Computed values

[r2SCAN] tantalum solute at the Σ7 CSL symmetric tilt boundary (321)[-111] in fcc iridium, Ir substitutional site, 2.5 Å off the boundary plane, 1 solute/0.83 nm² (remark: this method missed its lab check): solute segregation energy, referenced to a substitutional site in bulk Ir (negative values favour segregation) = 0.28 eV